Computed values

Ba2RhPdGa in No. 129, point defect V(Ga)[0], 30 atoms per supercell; r²SCAN+SOC; density of states N(E) averaged over approximately EF ± 0.4 eV: 0.458 states/eV per atom
FePd7 in No. 225, point defect Ni(Fe), 1/4 substitution; DFT (r2SCAN); density of states N(E) averaged over approximately EF ± 0.4 eV: 1.049 states/eV per atom; degree of spin polarisation around EF: -49.81 %; cell spin magnetic moment: 22.34 μ_B; largest local spin magnetic moment μ_spin: 3.634 μ_B